{"formula": "tetragonal Ni2MnGa", "sg": "I4/mmm, No. 139", "xc": "DFT-LDA", "DOS within ~0.2 eV of E_F [states/eV per atom]": 0.638, "mean carrier speed at the Fermi energy [10⁵ m/s]": 3.087, "spin polarisation in the vicinity of the Fermi level [%]": -21.84, "largest single-site spin moment (m_max) [Bohr magnetons]": 2.917, "MAE per atom (> 0 for easy axis) [meV per atom]": -0.171, "magnetocrystalline anisotropy energy density (positive for an easy axis) [MJ/m³]": -2.450, "lab value": "Ni2MnGa (tetragonal martensite): ordered moment 2.83 μB (for Mn, extrapolated to 0 K by fit, polarised neutron scattering), magnetic anisotropy constant 0.117 MJ/m³ (single crystal, below 276 K)"}
{"formula": "tetragonal Nb3MoRu2", "sg": "P4/mmm, No. 123", "case": "-1% biaxial strain parallel to (001)", "xc": "DFT (PBEsol)", "DOS within ~0.2 eV of E_F [states/eV per atom]": 0.794, "E(ε) − E(0) [meV per atom]": 4.262, "mean in-plane normal stress in the tension-positive convention [GPa]": -3.922}
{"formula": "orthorhombic CaCuO2", "sg": "Cmmm, No. 65", "xc": "DFT-LDA", "DOS within ~0.2 eV of E_F [states/eV per atom]": 0.272}
{"formula": "La2Ir4GeSi3", "sg": "P-4m2", "case": "-3.6% biaxial strain in the (001) plane, other dimensions held", "xc": "N12", "remark": "doubtful", "DOS within ~0.2 eV of E_F [states/eV per atom]": 0.587}
{"formula": "tetragonal TaPd5Zn4", "sg": "P4/mmm, No. 123", "xc": "r2SCAN-L", "DOS within ~0.2 eV of E_F [states/eV per atom]": 0.341}
{"formula": "orthorhombic AgAuIn8", "sg": "C222, No. 21", "xc": "DFT (PBEsol)", "remark": "doubtful", "DOS within ~0.2 eV of E_F [states/eV per atom]": 0.382}
{"formula": "KScNb2O6", "sg": "I-42m", "xc": "DFT-LDA", "DOS within ~0.2 eV of E_F [states/eV per atom]": 0.583}
{"formula": "tetragonal Fe4CoAl5", "sg": "P4/mmm, No. 123", "xc": "r2SCAN meta-GGA", "DOS within ~0.2 eV of E_F [states/eV per atom]": 0.736, "spin polarisation in the vicinity of the Fermi level [%]": -75.05, "largest single-site spin moment (m_max) [Bohr magnetons]": 0.920}
{"formula": "trigonal Ge3Si2C", "sg": "P3m1, No. 156", "case": "applied [11-20]–[0001] shear of +3%", "xc": "r2SCAN+rVV10", "DOS within ~0.2 eV of E_F [states/eV per atom]": 0.098}
{"formula": "rhombohedral MoIr", "sg": "R-3m, No. 166", "xc": "DFT-LDA", "DOS within ~0.2 eV of E_F [states/eV per atom]": 0.802, "mean carrier speed at the Fermi energy [10⁵ m/s]": 6.474, "E − E(Pmma) [meV per atom]": 218.5}
{"formula": "Sc4RhCo2Hg", "sg": "R-3m", "xc": "HSE12", "DOS within ~0.2 eV of E_F [states/eV per atom]": 0.280, "spin polarisation in the vicinity of the Fermi level [%]": 23.36, "largest single-site spin moment (m_max) [Bohr magnetons]": 1.869}
{"formula": "HfZrTaS6", "case": "2D slab", "xc": "r2SCAN meta-GGA", "DOS within ~0.2 eV of E_F [states/eV per atom]": 0.333}